## monoclinic Ce4Sn3Si (Pm)
r2SCAN meta-GGA results
net magnetic moment: 0.00 μB per atom

## cubic Sr2FeGeO6 (Fm-3m)
r²SCAN+U results
net magnetic moment: 0.41 μB per atom

## hexagonal Y8IrIn3 (P63mc)
r2SCAN meta-GGA results
net magnetic moment: 0.00 μB per atom

## hexagonal Rb3TcF8 (P63mc)
r2SCAN meta-GGA results
net magnetic moment: 0.00 μB per atom

## trigonal RbMnNpBr6 (P-31c)
r²SCAN+U results
net magnetic moment: 0.00 μB per atom

## tetragonal LaNi12 (I4/mmm)
r2SCAN meta-GGA results
net magnetic moment: 0.54 μB per atom

## Ba2Cu3AmO6 (P4/mmm)
r²SCAN+U results
net magnetic moment: 0.00 μB per atom

## monoclinic TiV2Se6 (C2/m)
r²SCAN+rVV10 results
net magnetic moment: 0.25 μB per atom

## orthorhombic Ti3Cr2Ga6 (Pmmn)
r2SCAN meta-GGA results
net magnetic moment: 0.00 μB per atom

## NaNiF3 (Pnma)
r²SCAN+U results
net magnetic moment: 0.00 μB per atom
measured: NaNiF3 (phase not stated): saturation moment per atom 0.0118 μB (in a saturating field, 77 K, weak ferromagnetic moment of canted antiferromagnet)

## Ag6TcBr12 (R-3)
r²SCAN+rVV10 results
net magnetic moment: 0.00 μB per atom

## hexagonal Cr4ZnC2As (P-6m2)
r2SCAN meta-GGA results
net magnetic moment: 0.00 μB per atom

## monoclinic Cs2Fe(CO3)2 (C2/m)
r²SCAN+U results
net magnetic moment: 0.00 μB per atom

## tetragonal Co8Zn (I4/mmm)
r2SCAN meta-GGA results
net magnetic moment: 1.59 μB per atom

## Tl3Mn2I8 (C2/m)
r²SCAN+U+rVV10 results
net magnetic moment: 0.71 μB per atom

## CePtSn (P-62m)
r2SCAN meta-GGA results
net magnetic moment: 0.35 μB per atom

## monoclinic TiV6Mn2 (C2/m)
r2SCAN meta-GGA results
net magnetic moment: 0.00 μB per atom

## monoclinic NiIrS4 (P21/c)
r2SCAN meta-GGA results
net magnetic moment: 0.00 μB per atom

## orthorhombic Ni5Zn2 (Cccm)
r2SCAN meta-GGA results
net magnetic moment: 0.26 μB per atom

## tetragonal ZrTi2V (P4/mmm)
r2SCAN meta-GGA results
net magnetic moment: 0.00 μB per atom

## Cs4ScPu3S8 (R-3m)
r²SCAN+rVV10 results
net magnetic moment: 0.94 μB per atom

## hexagonal BaFe3Ge2 (P63/mmc)
r2SCAN meta-GGA results
net magnetic moment: 0.00 μB per atom

## tetragonal SrUP2S8 (P42/mbc)
r²SCAN+rVV10 results
net magnetic moment: 0.17 μB per atom

## monoclinic Na3Cu(CO3)(PO4) (P21/m)
r²SCAN+U results
net magnetic moment: 0.00 μB per atom

## Y8NiAu2 (C2/m)
r2SCAN meta-GGA results
net magnetic moment: 0.00 μB per atom

## tetragonal CoRh3Ga2 (P4/mmm)
r2SCAN meta-GGA results
net magnetic moment: 0.50 μB per atom

## rhombohedral CaLa2Y2 (R-3m)
r2SCAN meta-GGA results
net magnetic moment: 0.00 μB per atom

## tetragonal Zr5Ga2Si (I4/mcm)
r2SCAN meta-GGA results
net magnetic moment: 0.43 μB per atom

## rhombohedral CrMnFe6 (R-3m)
r2SCAN meta-GGA results
net magnetic moment: 2.02 μB per atom

## orthorhombic FePd5Pt6 (Immm)
r2SCAN meta-GGA results
net magnetic moment: 0.58 μB per atom

## Mg2Co (Fddd)
r2SCAN meta-GGA results
net magnetic moment: 0.36 μB per atom

## Ti4TaRh5 (P4/mmm)
r2SCAN meta-GGA results
net magnetic moment: 0.00 μB per atom